Relaxed structures from a DFT study of these cases, among others:
- the reaction HF(g) → HF(surface, split or whole) on hydroxylated α-Al2O3(0001), with 15.3 bridging OH per nm², after adsorbing 0.7 HF per nm²
- the removal of one surface atom as H2O(g) on hydroxylated α-Al2O3(0001), with 15.3 bridging OH per nm², after adsorbing 0.7 HF per nm²
- the reaction HF(g) → HF(surface, split or whole) on hydroxylated α-Al2O3(0001), with 15.3 bridging OH per nm², after adsorbing 1.5 HF per nm²
- the removal of one surface atom as H2O(g) on hydroxylated α-Al2O3(0001), with 15.3 bridging OH per nm², after adsorbing 1.5 HF per nm²
- the reaction HF(g) → HF(surface, split or whole) on hydroxylated α-Al2O3(0001), with 15.3 bridging OH per nm², after adsorbing 2.9 HF per nm²
- the removal of one surface atom as AlF3(g) on hydroxylated α-Al2O3(0001), with 15.3 bridging OH per nm², after adsorbing 2.9 HF per nm²
- the removal of one surface atom as H2O(g) on hydroxylated α-Al2O3(0001), with 15.3 bridging OH per nm², after adsorbing 2.9 HF per nm²
- the reaction HF(g) → HF(surface, split or whole) on hydroxylated α-Al2O3(0001), with 15.3 bridging OH per nm², after adsorbing 4.4 HF per nm²

They can include metastable forms and reference structures, such as a clean host or a free molecule. Learned potentials proposed many of the starting structures, and made any amorphous part.

The surface at one coverage (Al49FH22O84), relaxed in r2SCAN+rVV10 with the first 35 atoms held:
156
Lattice="12.5758 0 0 -6.2879 10.891 0 0 0 27" pbc="T T F"
Al 0.001 0 2
Al 8.085 1.556 2
Al 3.594 3.112 2
Al -0.897 4.668 2
Al 7.187 6.224 2
Al 2.696 7.78 2
Al -1.796 9.335 2
O 11.002 0.59 2.137
O 1.299 1.069 2.137
O 3.871 1.453 2.137
O 6.511 2.146 2.137
O 9.383 2.625 2.137
O -0.621 3.009 2.137
O 2.019 3.702 2.137
O 4.892 4.181 2.137
O 7.464 4.565 2.137
O -2.472 5.258 2.137
O 0.401 5.737 2.137
O 2.972 6.121 2.137
O 5.612 6.814 2.137
O -4.091 7.293 2.137
O -1.519 7.677 2.137
O 1.121 8.369 2.137
O 3.994 8.848 2.137
O 6.565 9.233 2.137
O -3.37 9.925 2.137
O -0.498 10.404 2.137
O 2.074 10.789 2.137
Al 5.391 1.038 3.002
Al 0.899 2.594 3.002
Al 8.984 4.149 3.002
Al 4.492 5.705 3.002
Al 0.001 7.261 3.002
Al -4.491 8.817 3.002
Al 3.594 10.373 3.002
Al 2.696 0.519 3.28
Al 10.78 2.075 3.281
Al 6.289 3.631 3.28
Al 1.798 5.187 3.28
Al -2.695 6.743 3.282
Al 5.391 8.298 3.28
Al 0.898 9.854 3.28
O 4.277 0.067 4.279
O 6.789 0.559 4.275
O 9.597 0.933 4.279
O -0.217 1.622 4.28
O 2.296 2.115 4.277
O 5.106 2.489 4.278
O 7.87 3.178 4.278
O 10.382 3.672 4.281
O 0.614 4.045 4.279
O 3.378 4.732 4.28
O 5.891 5.226 4.278
O 8.701 5.6 4.28
O -1.115 6.29 4.283
O 1.398 6.781 4.277
O 4.208 7.155 4.277
O 6.97 7.844 4.279
O -3.091 8.338 4.28
O -0.286 8.711 4.281
O 2.478 9.4 4.281
O 4.992 9.895 4.277
O -4.775 10.268 4.277
Al 8.084 1.558 5.143
Al 3.594 3.11 5.149
Al -0.896 4.667 5.149
Al 2.697 7.775 5.148
Al -6.286 10.889 5.15
Al 7.188 6.223 5.152
Al -1.796 9.337 5.156
Al 5.387 1.039 5.608
Al 0.896 2.594 5.61
Al 8.983 4.154 5.615
Al 4.492 5.704 5.611
Al -0.007 7.261 5.61
Al -4.492 8.817 5.612
Al 3.591 10.371 5.611
O 8.354 0.12 6.461
O 11.183 0.478 6.467
O 1.108 0.965 6.463
O 3.867 1.676 6.461
O 6.696 2.037 6.458
O 9.198 2.52 6.465
O -0.625 3.231 6.463
O 2.204 3.59 6.464
O 4.707 4.073 6.468
O 7.462 4.784 6.464
O -2.286 5.151 6.48
O 0.215 5.63 6.467
O 2.973 6.343 6.461
O 5.796 6.697 6.467
O 8.296 7.184 6.46
O -1.516 7.9 6.48
O 1.303 8.251 6.462
O 3.809 8.741 6.46
O 6.563 9.456 6.46
O -3.184 9.819 6.46
O -0.682 10.303 6.464
Al 2.689 0.516 7.381
Al 10.778 2.07 7.392
Al 6.292 3.625 7.383
Al 1.804 5.186 7.382
Al -2.706 6.752 7.404
Al 5.393 8.294 7.386
Al 0.904 9.839 7.373
Al 12.549 0.017 7.721
Al 8.067 1.568 7.707
Al 3.573 3.129 7.72
Al -0.913 4.676 7.715
Al 7.168 6.237 7.725
Al 2.677 7.807 7.72
Al -1.814 9.363 7.736
F 6.965 0.443 8.542
O 4.06 -0.001 8.626
H 4.775 0.655 8.645
O 9.593 1.095 8.559
O -0.426 1.54 8.627
O 2.44 2.003 8.604
H 0.331 2.15 8.644
O 5.115 2.63 8.566
O 7.649 3.067 8.629
O -2.041 3.559 8.616
O 0.629 4.207 8.562
O 3.175 4.651 8.627
O 6.043 5.098 8.609
H 3.928 5.267 8.65
O 8.706 5.781 8.579
O -1.279 6.211 8.639
O 1.55 6.669 8.604
H -0.523 6.828 8.629
O 4.212 7.323 8.57
O 6.761 7.762 8.621
O -2.952 8.238 8.582
H 7.519 8.372 8.637
O -0.265 8.942 8.585
O 2.26 9.331 8.601
O 5.142 9.775 8.609
O -4.773 10.439 8.565
H 8.405 3.677 8.675
H 2.99 9.967 8.661
H 2.824 1.717 9.436
H -1.652 3.251 9.439
H 6.433 4.829 9.445
H 1.952 6.391 9.43
H 5.542 9.49 9.434
H 9.717 1.305 9.483
H 5.289 2.896 9.469
H 0.815 4.442 9.47
H 8.83 6.018 9.505
H 4.379 7.594 9.473
H -2.786 8.039 9.51
H -0.073 9.27 9.465
H -4.606 10.691 9.473
H -1.889 6.359 10.194
O -2.521 6.652 10.902
H -2.122 6.461 11.751

The surface at one coverage (Al49F2H23O84), relaxed in r2SCAN+rVV10 with the first 35 atoms held:
158
Lattice="12.5758 0 0 -6.2879 10.891 0 0 0 27" pbc="T T F"
Al 0.001 0 2
Al 8.085 1.556 2
Al 3.594 3.112 2
Al -0.897 4.668 2
Al 7.187 6.224 2
Al 2.696 7.78 2
Al -1.796 9.335 2
O 11.002 0.59 2.137
O 1.299 1.069 2.137
O 3.871 1.453 2.137
O 6.511 2.146 2.137
O 9.383 2.625 2.137
O -0.621 3.009 2.137
O 2.019 3.702 2.137
O 4.892 4.181 2.137
O 7.464 4.565 2.137
O -2.472 5.258 2.137
O 0.401 5.737 2.137
O 2.972 6.121 2.137
O 5.612 6.814 2.137
O -4.091 7.293 2.137
O -1.519 7.677 2.137
O 1.121 8.369 2.137
O 3.994 8.848 2.137
O 6.565 9.233 2.137
O -3.37 9.925 2.137
O -0.498 10.404 2.137
O 2.074 10.789 2.137
Al 5.391 1.038 3.002
Al 0.899 2.594 3.002
Al 8.984 4.149 3.002
Al 4.492 5.705 3.002
Al 0.001 7.261 3.002
Al -4.491 8.817 3.002
Al 3.594 10.373 3.002
Al 2.696 0.519 3.28
Al 10.78 2.076 3.281
Al 6.288 3.631 3.281
Al 1.797 5.187 3.283
Al -2.693 6.743 3.284
Al 5.389 8.298 3.281
Al 0.899 9.853 3.282
O 4.277 0.062 4.281
O 6.79 0.559 4.278
O 9.596 0.933 4.277
O -0.217 1.622 4.279
O 2.297 2.114 4.276
O 5.107 2.488 4.279
O 7.867 3.18 4.281
O 10.38 3.672 4.279
O 0.615 4.046 4.278
O 3.378 4.732 4.279
O 5.89 5.226 4.282
O 8.695 5.599 4.283
O -1.114 6.289 4.283
O 1.402 6.782 4.283
O 4.207 7.155 4.28
O 6.969 7.845 4.28
O -3.091 8.337 4.278
O -0.279 8.71 4.282
O 2.479 9.401 4.282
O 4.991 9.895 4.276
O -4.774 10.267 4.274
Al 8.086 1.556 5.143
Al -6.286 10.888 5.145
Al 3.594 3.111 5.151
Al -0.897 4.669 5.156
Al 7.184 6.226 5.153
Al 2.697 7.78 5.157
Al -1.792 9.33 5.154
Al 5.392 1.032 5.612
Al 0.896 2.595 5.607
Al 8.976 4.155 5.612
Al 4.492 5.705 5.611
Al 0.005 7.262 5.622
Al -4.493 8.815 5.609
Al 3.59 10.371 5.61
O 8.362 0.117 6.467
O 11.177 0.486 6.464
O 1.112 0.959 6.454
O 3.868 1.668 6.454
O 6.697 2.039 6.465
O 9.195 2.519 6.462
O -0.621 3.239 6.456
O 2.2 3.58 6.467
O 4.695 4.073 6.469
O 7.45 4.785 6.481
O -2.291 5.146 6.472
O 0.216 5.632 6.475
O 2.976 6.325 6.471
O 5.795 6.708 6.473
O 8.303 7.181 6.459
O -1.518 7.899 6.468
O 1.318 8.25 6.485
O 3.812 8.742 6.464
O 6.566 9.465 6.456
O -3.191 9.808 6.467
O -0.677 10.294 6.466
Al 2.7 0.507 7.369
Al 10.792 2.089 7.368
Al 6.264 3.627 7.386
Al 1.798 5.171 7.396
Al -2.692 6.743 7.395
Al 5.405 8.328 7.399
Al 0.909 9.848 7.408
Al -0.015 0.039 7.711
Al 8.072 1.569 7.701
Al 3.552 3.079 7.728
Al -0.925 4.689 7.737
Al 7.171 6.25 7.72
Al 2.718 7.759 7.727
Al -1.801 9.354 7.728
F 9.599 1.174 8.542
F -4.785 10.489 8.537
O 6.979 0.456 8.597
O -0.435 1.547 8.599
O 2.41 1.953 8.577
H 0.308 2.171 8.647
O 5.11 2.669 8.569
O 7.691 3.111 8.61
O 10.507 3.544 8.583
H 8.448 3.728 8.602
O 0.615 4.209 8.572
O 5.973 5.167 8.612
O 8.698 5.762 8.571
O -1.33 6.211 8.634
O 1.585 6.654 8.625
O 4.257 7.442 8.632
O 6.793 7.782 8.608
O -2.965 8.238 8.591
O -0.266 8.897 8.586
O 2.337 9.312 8.619
O 5.145 9.823 8.579
H 3.133 9.873 8.627
O -2.242 10.868 8.608
H 4.78 0.612 8.654
O 3.146 4.589 8.65
H 3.986 5.063 8.673
H -0.585 6.835 8.672
H 7.58 8.345 8.661
H 4.686 6.611 8.855
H 2.675 1.622 9.438
H -1.783 3.2 9.432
H 5.388 9.5 9.45
H 7.157 0.244 9.521
H 5.253 2.87 9.502
H 0.78 4.442 9.485
H 6.212 4.923 9.518
H 8.857 5.99 9.487
H 1.971 6.382 9.462
H -2.644 8.004 9.465
H -0.129 9.12 9.514
H 7.103 3.198 10.173
H 1.748 9.438 10.18
O 6.477 3.507 10.878
O 1.121 9.73 10.893
H 6.767 3.128 11.71
H 1.529 9.519 11.735

The surface at one coverage (Al49F4H25O84), relaxed in r2SCAN+rVV10 with the first 35 atoms held:
162
Lattice="12.5758 0 0 -6.2879 10.891 0 0 0 27" pbc="T T F"
Al 0.001 0 2
Al 8.085 1.556 2
Al 3.594 3.112 2
Al -0.897 4.668 2
Al 7.187 6.224 2
Al 2.696 7.78 2
Al -1.796 9.335 2
O 11.002 0.59 2.137
O 1.299 1.069 2.137
O 3.871 1.453 2.137
O 6.511 2.146 2.137
O 9.383 2.625 2.137
O -0.621 3.009 2.137
O 2.019 3.702 2.137
O 4.892 4.181 2.137
O 7.464 4.565 2.137
O -2.472 5.258 2.137
O 0.401 5.737 2.137
O 2.972 6.121 2.137
O 5.612 6.814 2.137
O -4.091 7.293 2.137
O -1.519 7.677 2.137
O 1.121 8.369 2.137
O 3.994 8.848 2.137
O 6.565 9.233 2.137
O -3.37 9.925 2.137
O -0.498 10.404 2.137
O 2.074 10.789 2.137
Al 5.391 1.038 3.002
Al 0.899 2.594 3.002
Al 8.984 4.149 3.002
Al 4.492 5.705 3.002
Al 0.001 7.261 3.002
Al -4.491 8.817 3.002
Al 3.594 10.373 3.002
Al 2.697 0.518 3.28
Al 10.779 2.075 3.28
Al 6.289 3.63 3.279
Al 1.797 5.188 3.282
Al -2.692 6.744 3.281
Al 5.388 8.298 3.28
Al 0.9 9.852 3.283
O 4.276 0.067 4.282
O 6.789 0.558 4.279
O 9.597 0.931 4.278
O -0.217 1.62 4.28
O 2.295 2.113 4.281
O 5.107 2.489 4.277
O 7.87 3.178 4.279
O 10.381 3.671 4.28
O 0.612 4.043 4.281
O 3.379 4.73 4.276
O 5.893 5.223 4.275
O 8.697 5.599 4.275
O -1.118 6.292 4.279
O 1.4 6.782 4.28
O 4.207 7.153 4.278
O 6.973 7.849 4.276
O -3.09 8.345 4.281
O -0.28 8.713 4.279
O 2.48 9.398 4.285
O 4.992 9.892 4.277
O -4.775 10.272 4.28
Al 8.086 1.553 5.146
Al 3.597 3.112 5.141
Al 7.186 6.225 5.134
Al 6.284 10.888 5.144
Al -0.901 4.673 5.157
Al 2.696 7.775 5.168
Al -1.787 9.339 5.158
Al 5.399 1.033 5.616
Al 0.893 2.598 5.609
Al 8.98 4.149 5.608
Al 4.49 5.708 5.61
Al 0.006 7.268 5.616
Al -4.488 8.822 5.609
Al 3.584 10.358 5.618
O 5.81 6.709 6.443
O 8.316 7.179 6.447
O 8.361 0.114 6.472
O 11.177 0.475 6.47
O 1.094 0.97 6.477
O 3.871 1.675 6.46
O 6.697 2.049 6.462
O 9.193 2.513 6.463
O -0.631 3.22 6.461
O 2.209 3.59 6.463
O 4.705 4.078 6.467
O 7.469 4.782 6.475
O -2.296 5.144 6.47
O 0.2 5.629 6.455
O 2.973 6.323 6.466
O -1.516 7.91 6.463
O 1.315 8.244 6.481
O 3.819 8.731 6.468
O 6.569 9.461 6.463
O -3.198 9.824 6.482
O -0.685 10.293 6.471
Al 2.688 0.537 7.38
Al 10.776 2.084 7.357
Al 6.285 3.639 7.407
Al 1.768 5.177 7.379
Al -2.671 6.753 7.369
Al 5.406 8.297 7.4
Al 0.917 9.829 7.434
Al 12.56 0.008 7.708
Al 8.059 1.556 7.707
Al 3.592 3.115 7.703
Al -0.905 4.678 7.745
Al 7.194 6.246 7.679
Al -1.812 9.362 7.736
Al 2.713 7.752 7.753
O 4.057 0.012 8.622
O 6.971 0.438 8.561
H 4.785 0.657 8.561
F 9.59 1.173 8.554
O -0.466 1.518 8.624
O 2.422 2.026 8.567
O 5.108 2.701 8.579
O 7.692 3.095 8.625
O 10.483 3.557 8.567
O 0.634 4.257 8.596
F 3.179 4.618 8.552
O 6.073 5.144 8.615
H 5.191 5.565 8.621
F 8.695 5.831 8.552
O -1.354 6.202 8.609
O 1.569 6.615 8.583
O 4.274 7.301 8.57
O 6.812 7.754 8.588
O -2.977 8.229 8.577
O -0.287 8.891 8.603
O 2.287 9.268 8.639
O 5.186 9.775 8.626
F -4.774 10.524 8.554
H 0.828 3.311 8.685
H 8.487 3.655 8.65
H -0.612 6.825 8.687
H 7.596 8.32 8.661
H 3.04 9.865 8.741
H 11.669 1.275 9.442
H -2.698 7.918 9.442
H 6.85 0.302 9.514
H 2.628 1.728 9.455
H 5.285 2.907 9.51
H -1.864 3.362 9.478
H 1.759 6.305 9.47
H 4.432 7.569 9.492
H -0.108 9.148 9.512
H 5.452 9.444 9.495
H 7.037 2.909 10.244
H 6.558 5.477 10.207
H 4.958 0.089 10.539
O 5.793 0.077 11.03
O 6.43 2.833 11.018
H 7.759 5.959 11.02
O 6.827 5.739 11.124
H 5.886 7.324 11.11
O 5.247 8.068 11.05
H 5.947 1.004 11.285
H 6.504 3.695 11.453
H 4.767 8.064 11.882

The surface at one coverage (Al49F6H27O84), relaxed in r2SCAN+rVV10 with the first 35 atoms held:
166
Lattice="12.5758 0 0 -6.2879 10.891 0 0 0 27" pbc="T T F"
Al 0.001 0 2
Al 8.085 1.556 2
Al 3.594 3.112 2
Al -0.897 4.668 2
Al 7.187 6.224 2
Al 2.696 7.78 2
Al -1.796 9.335 2
O 11.002 0.59 2.137
O 1.299 1.069 2.137
O 3.871 1.453 2.137
O 6.511 2.146 2.137
O 9.383 2.625 2.137
O -0.621 3.009 2.137
O 2.019 3.702 2.137
O 4.892 4.181 2.137
O 7.464 4.565 2.137
O -2.472 5.258 2.137
O 0.401 5.737 2.137
O 2.972 6.121 2.137
O 5.612 6.814 2.137
O -4.091 7.293 2.137
O -1.519 7.677 2.137
O 1.121 8.369 2.137
O 3.994 8.848 2.137
O 6.565 9.233 2.137
O -3.37 9.925 2.137
O -0.498 10.404 2.137
O 2.074 10.789 2.137
Al 5.391 1.038 3.002
Al 0.899 2.594 3.002
Al 8.984 4.149 3.002
Al 4.492 5.705 3.002
Al 0.001 7.261 3.002
Al -4.491 8.817 3.002
Al 3.594 10.373 3.002
Al 2.694 0.521 3.281
Al 10.781 2.076 3.285
Al 6.289 3.63 3.282
Al 1.797 5.185 3.282
Al -2.694 6.741 3.28
Al 5.391 8.299 3.281
Al 0.9 9.855 3.279
O 4.276 0.065 4.274
O 6.791 0.558 4.278
O 9.598 0.932 4.281
O -0.216 1.624 4.285
O 2.297 2.115 4.275
O 5.107 2.487 4.281
O 7.869 3.176 4.28
O 10.383 3.671 4.283
O 0.615 4.046 4.28
O 3.377 4.735 4.282
O 5.892 5.228 4.28
O 8.7 5.6 4.281
O -1.112 6.289 4.281
O 1.401 6.784 4.278
O 4.211 7.157 4.28
O 6.969 7.843 4.28
O -3.096 8.335 4.273
O -0.282 8.712 4.277
O 2.479 9.4 4.275
O 4.993 9.895 4.283
O -4.778 10.268 4.277
Al 7.189 6.221 5.149
Al 2.697 7.783 5.136
Al -1.802 9.333 5.133
Al 0.003 0.003 5.16
Al 8.086 1.556 5.153
Al 3.591 3.109 5.157
Al -0.895 4.666 5.161
Al 5.39 1.042 5.61
Al 0.895 2.595 5.617
Al 8.986 4.144 5.619
Al 4.496 5.702 5.615
Al -0.002 7.259 5.607
Al -4.499 8.816 5.607
Al 3.601 10.383 5.615
O -1.53 7.904 6.45
O -3.187 9.817 6.449
O 8.364 0.095 6.466
O 11.192 0.488 6.475
O 1.121 0.964 6.469
O 3.866 1.665 6.459
O 6.71 2.018 6.472
O 9.198 2.515 6.469
O -0.614 3.251 6.481
O 2.207 3.582 6.466
O 4.707 4.07 6.456
O 7.462 4.771 6.47
O -2.287 5.158 6.47
O 0.226 5.64 6.466
O 2.975 6.345 6.468
O 5.796 6.705 6.479
O 8.291 7.19 6.472
O 1.307 8.261 6.47
O 3.798 8.743 6.461
O 6.567 9.448 6.465
O -0.686 10.299 6.455
Al 2.706 0.51 7.378
Al 10.786 2.103 7.428
Al 6.27 3.6 7.39
Al 1.814 5.165 7.382
Al -2.698 6.748 7.379
Al 5.373 8.321 7.384
Al 0.881 9.85 7.372
Al -0.01 0.03 7.734
Al 8.121 1.537 7.722
Al 3.604 3.117 7.74
Al -0.894 4.721 7.743
Al 7.172 6.204 7.71
Al 2.706 7.778 7.693
Al -1.789 9.364 7.688
F 2.482 1.981 8.541
F 7.671 3.052 8.547
O -1.288 6.292 8.55
F 1.601 6.684 8.55
F 6.768 7.74 8.539
F -2.926 8.261 8.525
O 6.984 0.408 8.581
O 9.635 1.188 8.625
O -0.388 1.575 8.613
H 0.326 2.229 8.643
O 5.131 2.695 8.596
O -2.073 3.623 8.59
O 0.641 4.276 8.602
O 3.152 4.636 8.598
O 6.072 5.071 8.588
O 8.702 5.918 8.645
O 4.213 7.37 8.596
H -0.213 7.909 8.566
O -0.277 8.883 8.595
F 2.245 9.253 8.572
O 5.176 9.778 8.591
O -4.757 10.524 8.633
O -2.203 10.871 8.568
H 5.278 1.742 8.694
H 3.888 5.253 8.725
H -4.584 9.578 8.727
H 9.9 0.267 8.765
H 8.96 4.994 8.795
H 7.166 0.183 9.495
H -1.901 3.294 9.476
H 0.836 4.611 9.48
H 6.253 4.785 9.486
H -1.485 6.316 9.517
H 4.335 7.667 9.502
H 5.431 9.506 9.504
H -2.501 10.722 9.485
H 8.446 7.098 10.177
H 1.251 0.263 10.277
H -0.184 9.041 10.261
H 6.624 8.311 11.032
H -3.731 8.363 10.974
O -4.221 7.521 11.05
O 5.848 8.906 11.059
O -2.835 9.974 11.105
O 1.113 0.415 11.24
O -1.574 6.479 11.215
H 0.708 1.286 11.289
O -0.247 9.048 11.253
H -2.505 6.699 11.4
H -1.095 7.312 11.372
H 6.215 9.736 11.406
H -1.971 9.905 11.54
H 0.656 9.014 11.58
H -3.407 10.604 11.573

The surface at one coverage (Al49F8H29O84), relaxed in r2SCAN+rVV10 with the first 35 atoms held:
170
Lattice="12.5758 0 0 -6.2879 10.891 0 0 0 27" pbc="T T F"
Al 0.001 0 2
Al 8.085 1.556 2
Al 3.594 3.112 2
Al -0.897 4.668 2
Al 7.187 6.224 2
Al 2.696 7.78 2
Al -1.796 9.335 2
O 11.002 0.59 2.137
O 1.299 1.069 2.137
O 3.871 1.453 2.137
O 6.511 2.146 2.137
O 9.383 2.625 2.137
O -0.621 3.009 2.137
O 2.019 3.702 2.137
O 4.892 4.181 2.137
O 7.464 4.565 2.137
O -2.472 5.258 2.137
O 0.401 5.737 2.137
O 2.972 6.121 2.137
O 5.612 6.814 2.137
O -4.091 7.293 2.137
O -1.519 7.677 2.137
O 1.121 8.369 2.137
O 3.994 8.848 2.137
O 6.565 9.233 2.137
O -3.37 9.925 2.137
O -0.498 10.404 2.137
O 2.074 10.789 2.137
Al 5.391 1.038 3.002
Al 0.899 2.594 3.002
Al 8.984 4.149 3.002
Al 4.492 5.705 3.002
Al 0.001 7.261 3.002
Al -4.491 8.817 3.002
Al 3.594 10.373 3.002
Al 2.696 0.52 3.282
Al 10.78 2.075 3.284
Al 6.289 3.629 3.284
Al 1.797 5.184 3.278
Al -2.694 6.743 3.282
Al 5.392 8.299 3.28
Al 0.898 9.857 3.279
O 4.275 0.067 4.275
O 6.79 0.56 4.279
O 9.599 0.935 4.283
O -0.216 1.622 4.284
O 2.296 2.112 4.278
O 5.108 2.489 4.285
O 7.869 3.177 4.284
O 10.382 3.67 4.283
O 0.614 4.044 4.277
O 3.379 4.732 4.278
O 5.893 5.228 4.284
O 8.7 5.6 4.284
O -1.115 6.288 4.283
O 1.4 6.783 4.269
O 4.213 7.156 4.276
O 6.97 7.842 4.282
O -3.095 8.336 4.277
O -0.286 8.712 4.276
O 2.481 9.404 4.269
O 4.993 9.895 4.281
O -4.777 10.266 4.278
Al -0.895 4.662 5.15
Al 2.695 7.785 5.119
Al -1.803 9.339 5.145
Al 0.005 0 5.152
Al 8.084 1.555 5.161
Al 3.59 3.106 5.157
Al 7.191 6.224 5.153
Al 5.389 1.044 5.618
Al 0.895 2.583 5.621
Al 8.981 4.147 5.621
Al 4.502 5.7 5.608
Al -0.005 7.27 5.605
Al -4.491 8.817 5.615
Al 3.598 10.383 5.614
O 2.969 6.338 6.44
O 1.314 8.264 6.445
O -0.685 10.299 6.449
O 8.367 0.102 6.462
O 11.197 0.488 6.472
O 1.114 0.958 6.477
O 3.863 1.668 6.468
O 6.708 2.025 6.48
O 9.199 2.524 6.477
O -0.612 3.24 6.478
O 2.205 3.584 6.456
O 4.694 4.075 6.467
O 7.461 4.776 6.475
O -2.29 5.149 6.481
O 0.23 5.636 6.451
O 5.796 6.704 6.484
O 8.297 7.189 6.48
O -1.524 7.907 6.458
O 3.802 8.742 6.455
O 6.563 9.44 6.467
O -3.186 9.82 6.459
Al 1.821 5.17 7.321
Al 2.704 0.51 7.407
Al 10.778 2.1 7.407
Al 6.266 3.611 7.4
Al -2.684 6.754 7.399
Al 5.365 8.31 7.399
Al 0.879 9.856 7.376
Al 8.12 1.54 7.744
Al 3.605 3.112 7.745
Al -0.895 4.72 7.721
Al 7.192 6.211 7.714
Al 2.694 7.777 7.659
Al -1.772 9.369 7.711
Al 6.277 10.885 7.712
F -0.392 1.524 8.545
F 2.478 1.993 8.548
F 7.676 3.073 8.548
F 0.641 4.359 8.545
F 1.585 6.665 8.512
F 6.765 7.739 8.547
F -2.92 8.261 8.527
F 2.267 9.245 8.54
O 7.013 0.409 8.599
O 9.657 1.197 8.616
O 5.131 2.712 8.611
O -1.965 3.58 8.616
O 3.134 4.649 8.564
O 6.065 5.101 8.584
O -1.308 6.245 8.585
O 4.187 7.376 8.611
O -0.258 8.863 8.552
O 5.162 9.766 8.588
O -4.779 10.539 8.639
O -2.211 10.872 8.582
H 5.29 1.762 8.729
O 8.712 5.917 8.655
H 4.36 6.42 8.671
H -0.644 6.948 8.672
H 9.898 0.273 8.774
H 8.968 4.999 8.829
H -4.593 9.601 8.773
H 7.177 0.13 9.512
H -1.75 3.311 9.516
H 2.857 4.706 9.494
H 6.193 4.814 9.49
H -0.047 9.093 9.477
H 5.386 9.512 9.513
H -2.429 10.712 9.529
H 0.545 2.939 10.036
H -3.973 7.038 10.194
H 1.331 0.317 10.325
H 3.553 7.866 10.264
H 1.386 5.87 10.36
O 0.887 9.644 10.912
O 0.359 3.001 10.983
O 1.956 5.444 11.013
O -4.178 7.561 10.996
H -3.039 9.147 11.037
H 6.613 8.455 11.059
H 1.711 9.133 11.058
O -2.627 10.023 11.139
O 3.235 8.044 11.174
O 5.892 9.102 11.154
O 1.197 0.423 11.288
H 0.884 3.766 11.266
H 0.903 1.356 11.382
H 2.468 6.189 11.373
H 6.358 9.936 11.392
H -3.357 10.575 11.474
H 4.024 8.451 11.568
H -3.94 6.992 11.734
H 0.399 9.66 11.74
